Calculated properties

Calculations on rhombohedral FeInRu2 (R-3m) with PBEsol yield a D_calc of 10.72 g/cm3, a mean distance to the closest neighbouring atom of 2.654 Å, a lattice parameter a of 4.338 Å, a c lattice constant of 10.63 Å and an average nearest-neighbor distance at the 8-coordinate Fe site of 2.657 Å. Calculations on Fe3Pt6Mn2Ni (C2/m) with PBEsol (remark: not the ground state) yield a D_calc of 15.37 g/cm3, a mean distance to the closest neighbouring atom of 2.633 Å, a lattice parameter a of 7.674 Å, a lattice parameter b of 7.355 Å, a c lattice constant of 6.089 Å and a β (conventional cell) of 108.7 deg. Calculations on orthorhombic KLaO6Sn2 (Imm2) with HSE06 yield a D_calc of 6.408 g/cm3, a mean distance to the closest neighbouring atom of 2.140 Å, a lattice parameter a of 5.733 Å, a lattice parameter b of 8.042 Å, a c lattice constant of 5.749 Å and an average nearest-neighbor distance at the 6-coordinate Sn site of 2.061 Å. Calculations on monoclinic AgAl2NaS2Te2 (C2) with r2SCAN yield a D_calc of 3.983 g/cm3, a mean distance to the closest neighbouring atom of 2.467 Å, a lattice parameter a of 8.699 Å, a lattice parameter b of 10.57 Å, a c lattice constant of 6.068 Å and a β (conventional cell) of 131.1 deg.